mBJ predicts that Si5GeN8 (Pm) (-1.2% uniaxial strain along [010]) has a theoretical energy gap of 5.57 eV.
DFT-r2SCAN gives W3Re (No. 223) (biaxial ε∥ = -3%, (001) plane) a theoretical energy gap of 0.00 eV. In the lab, unstrained W3Re (A15, Pm-3n) shows a band gap of 0 eV (a metal, no gap).
r²SCAN+rVV10 predicts that RuCoNiSi6 (No. 156) (biaxial ε∥ = -0.75%, (0001) plane) has a theoretical energy gap of 0.00 eV.
HSE06@PBE predicts that stibiocolumbite (SbNbO4) (biaxial ε∥ = +1%, (001) plane) has a theoretical energy gap of 4.10 eV. Experimentally, unstrained SbNbO4 (Pna21) has a band gap of 3.1 eV (powder).